Ni3In2Ag in P6/mmm by HISS => calculated band gap 0.00 eV